Calculated properties

formula	space group	case	theory	remark	⁹¹Zr quadrupole coupling constant C_Q [MHz]
baddeleyite (zirconium dioxide)	-	Cu(Zr) center, charge +1, spin 1, about C1 symmetry, nucleus: Zr with 7 O at 2.07 to 2.19 Å, 4.46 Å from the atom with the most spin	r²SCAN on HSE06 geometries	not checked against measurements; a lower, rearranged state exists	-43.2
HZO	No. 7	Sb(Hf) center, polar orthorhombic phase, Hf and Zr in alternate (001) planes, charge -2, spin 1/2, about C1 symmetry, nucleus: Zr with 7 O at 2.08 to 2.29 Å, 3.33 Å from the atom with the most spin	r²SCAN on HSE06 geometries	not checked against measurements; this charge is never the stable one; a lower, rearranged state exists	23.8